Crystal  System  Method  Remark  Result
slab model of the tetragonal ZrO2 (110) surface (P42/nmc, free-standing, 6 cation layers)  Miller indices referred to a 3.6 × 3.6 × 5.2 Å cell, 2 H2O adsorbed per 26 Å² surface cell on each side  one-shot HSE06 on r2SCAN+rVV10 orbitals and geometries  this method missed its lab check; sensitive to the arrangement of H; the k-mesh can miss a band edge  ionisation energy (from the bulk band edge, mean of both faces) 6.81 eV
vacuum-separated HfO2 (101) slab containing 5 cation layers and constructed from the monoclinic structure (space group P21/c)  zero adsorbate coverage  one-shot HSE06 on r2SCAN+rVV10 orbitals and geometries  this method missed its lab check; the k-mesh can miss a band edge  ionisation energy (from the bulk band edge, face with the higher vacuum level) 8.14 eV; ionisation energy (from the bulk band edge, face with the lower vacuum level) 7.42 eV
unsupported 6-cation-layer Hf0.5Zr0.5O2 (100) slab cleaved from the antipolar Pbca phase  alternating Hf/Zr planes, 2 F substituting for each of 2 O per 27 Å² per side, indexed to a 10.0 × 5.2 × 5.1 Å cell  r2SCAN+rVV10  the same calculation in HSE06 missed its lab check; the k-mesh can miss a band edge  ionisation energy (from the bulk band edge, mean of both faces) 7.97 eV